DFT results

Formula  System  Theory  Remark  Adsorption energy (negative if bound) [eV]
atomic H adsorbed on TiN(111), with a full layer of O in the places of the next N, and H on one O in three  coverage 1.08 per nm²  RPA@PBEsol//r²SCAN+rVV10  not checked against measurements; an idealized termination; at best metastable, as a reacted form is lower in r2SCAN+rVV10  -1.98